{"formula": "AgInO8Te2", "sg": "C2/m", "case": "+3% biaxial strain in the (001) plane, other dimensions held", "xc": "r2SCANh", "theoretical lowest direct band-gap energy E_dir [eV]": 1.458, "energy difference ΔE with respect to the unstrained lattice [meV per atom]": 9.004, "avg. in-plane stress (+ = tension) [GPa]": 3.241}
{"formula": "CrN3NbW", "sg": "P3m1", "xc": "optB88-vdW", "remark": "not the ground state; doubtful", "density of states within about 0.2 eV of the Fermi energy [states/eV per atom]": 0.651}
{"formula": "B2CaNi2", "sg": "C2/c", "xc": "r²SCAN", "average volume per atom [Å^3/atom]": 12.1}
{"formula": "FePtNi10", "sg": "C2/m", "xc": "r²SCAN", "Fe–neighbour distance averaged over the 12 closest atoms [Å]": 2.505, "Pt–neighbour distance averaged over the 12 closest atoms [Å]": 2.527}